First-principles data

| Formula | Symmetry | Case | Functional | Remark | Calculated bandgap energy [eV] | experimental value |
|---|---|---|---|---|---|---|
| monoclinic I6Mn2Pb | C2/m | freestanding sheet, 1L | HSE12s | - | 3.8 | - |
| Li3AlGa2O6 | Cm | (010) surface, 13.8 Å film | r2SCAN+D3(BJ) | - | 2.2 | - |
| trigonal CNSn2Zr4 | P-3m1 | - | HSE06 hybrid DFT | - | 0.0 | - |
| NaCd2InS4 | Cm | - | HSE06 hybrid DFT | - | 2.3 | - |
| trigonal CdCo2F6 | P-31m | (10-10) face, film thickness 4.5 Å | HSE06 hybrid DFT | - | 4.1 | - |
| tetragonal Cu4NiRh | P4/mmm | - | mBEEF | - | 0.0 | - |
| rhombohedral In2SSc2 | R-3m | (11-20) face, film thickness 8.7 Å | HSE06 hybrid DFT | - | 0.0 | - |
| rhombohedral Pd | R-3m | (0001) face, film thickness 4.5 Å | MS1 | - | 0.0 | bulk Pd (Fm-3m): band gap 0 eV (a metal, no gap) |
| cubic RhRuVZn | F-43m | - | HSE06 hybrid DFT | doubtful | 0.2 | - |
| tetragonal H4N2Sr | I41/amd | (0 0 1) face, film thickness 5.5 Å | HSE06 hybrid DFT | - | 3.4 | - |
| monoclinic O4VZn2 | C2/m | (1 0 0) face, film thickness 10.2 Å | HSE06 hybrid DFT | - | 3.0 | - |
| orthorhombic Mg4O2S3SeTe2Zn4 | Pmm2 | - | r2SCAN meta-GGA | - | 0.0 | - |
| monoclinic CsFS2Th | P21/m | - | HSE12 | - | 4.3 | - |
| FePtSc2 | - | (110)-oriented film, approximately 11 Å thick, with Cu on the outermost Fe sites | HSE06 hybrid DFT | - | 0.0 | - |
| triclinic CuLiMgSSiTe3 | P1 | - | GGA-PBEsol | - | 1.1 | - |
| tetragonal Ge5N8Zr | I-4 | - | M06 | - | 3.6 | - |